| Formula | Case | Method | Remark | Ni-C bond length in the transition state (breaking bond) [Å] | Rigid-slab imaginary frequency at the first-order saddle point, given as a positive number [cm^-1] | net QTAIM charge on the adsorbate in the transition state [e] |
|---|---|---|---|---|---|---|
| dissociation of adsorbed Ni(CH2CHCH2)2 into adsorbed Ni(CH2CHCH2) and CH2CHCH2 on mixed Al/Ni-terminated NiAl(110) precovered with 12.8 aluminum atoms per nm² | A = 0.94 nm² | rev-vdW-DF2 | the surface itself rearranges | 3.45 | 48 | -2.97 |